DFT results

[r2SCAN with a full core hole] InGaZnO4 in a low-density amorphous state at 5.53 g/cm³, O atom (neighbours Ga at 1.82 Å (which has 4 O), Zn at 1.99 Å (4 O), In at 2.09 Å (5 O)), pristine, quenched model 3, 1 eV broadening, energies calibrated against the measured ZnO peak (remark: such values missed their lab check; a learned potential made the glass): leading-edge position of the O K-edge XAS at σ_abs = 0.25 Mb = 532.29 eV, normalized first moment of the O K-edge XAS spectrum over 528–548 eV = 538.49 eV, energy position of peak 1 of 2 in the O K-edge X-ray absorption near-edge structure = 534.9 eV, hν at the 2nd of 2 O K-edge absorption maxima = 544.3 eV